formula, symmetry, system, theory, result
Cs2PbCl6, P-3m1, "(10-10) surface, 6.3 Å film", HSE06, calculated smallest valence-to-conduction band gap at the same k-point 2.980 eV
YScRu3Ni, "R3m, no. 160", -, MACE-MPA-0 (machine-learned potential), "E_mix (ref. Sc2Ru3Ni and Y2Ru3Ni, both R-3m) 8.614 meV/atom"